DFT results

r²SCAN predicts that Ag3PdLa2 in Pmm2 has an unscreened Drude ħω_p of 4.12 eV, a minimum unscreened plasma energy over polarizations of 3.53 eV, a lowest plasmon frequency of 10.26 eV, a −Re(ε)/Im(ε) at a wavelength of 633 nm of 0.47, a fraction of incident sunlight absorbed by an opaque specimen of 39 % and a daylight transmittance of a 10 nm film of 40 %.